According to rVV10, Nb₃HfS₈ (#12) has a density of electronic states g(E) within roughly 0.4 eV on either side of the Fermi level of 0.539 states/eV per atom, a Voigt–Reuss–Hill shear modulus of 30.07 GPa, an E_Hill of 73.91 GPa and a ν_VRH of 0.229.
According to DFT-PBEsol, PtMo (#11) has a ρ(300 K) of 23 μΩ cm.
According to SCAN, InLaAl₂Si (#107) has a density of electronic states g(E) within roughly 0.2 eV on either side of the Fermi level of 0.391 states/eV per atom.
At the DFT-PBEsol level, AlN (#136) shows a longitudinal sound velocity vl (polycrystalline) of 10.11 km s⁻¹, a polycrystalline transverse sound velocity of 5.561 km s⁻¹ and a Debye temperature (elastic) of 832.0 K. Measurements on AlN (P63mc) find a longitudinal speed of sound of 10.7 km/s (ceramic, density 3.23 g/cm3), a transverse speed of sound of 6360 m/s and a Debye temperature of 1000 K (calorimetric, Debye fit to Cp over wide temperature range).
According to DFT-PBEsol, Bi₃In₄N (#215) has a mean atomic volume of 31 Å3/atom.
According to PET-MAD-S 1.6 (machine-learned potential), Zn₂CdBeS₄ (#8) (remark: without LO-TO splitting) has a highest phonon wavenumber at q = 0 (without LO–TO splitting) of 560 cm⁻¹.
According to DFT-PBEsol, WK₂OCl₅ (#107) has a density of electronic states g(E) within roughly 0.2 eV on either side of the Fermi level of 0.389 states/eV per atom.
At the DFT-PBEsol level, Al₂Pd₄Mg₃ (#164) shows a calculated E_gap of 0.0 eV.